Formula, Space group, Method, Mean atomic volume [A^3/atom]
VWSe2Te2, P-6m2, r2SCAN+rVV10, 23.1
TaCa2N3, C2/c, HSEsol, 15.0